Calculated properties

Ca2Cu2SbAs [P-6m2] by HSE -> calculated direct band gap 0.60 eV, calculated band gap with SOC 0.17 eV, calculated Eg^dir (with SOC) 0.45 eV
Cu3Cr4(PO4)6 [P-1] by r²SCAN+U -> 44 component of the elastic stiffness tensor in Voigt notation 83.0 GPa, 55 component of the elastic stiffness tensor in Voigt notation 53.3 GPa, 66 component of the elastic stiffness tensor in Voigt notation 53.6 GPa, 14 component of the elastic stiffness tensor in Voigt notation -14.2 GPa, 15 component of the elastic stiffness tensor in Voigt notation -14.9 GPa, 16 component of the elastic stiffness tensor in Voigt notation 1.4 GPa
Ru2MoAl [P4/mmm] by r²SCAN -> mean Bader basin volume V_Bader of Ru 18.7 Å^3, mean Bader basin volume V_Bader of Mo 13.2 Å^3, mean Bader basin volume V_Bader of Al 5.0 Å^3
D03 vanadium-gallium by HSE -> calculated bandgap 0.79 eV; vs measured: V3Ga (phase not stated): band gap = 0 eV (a metal, no gap)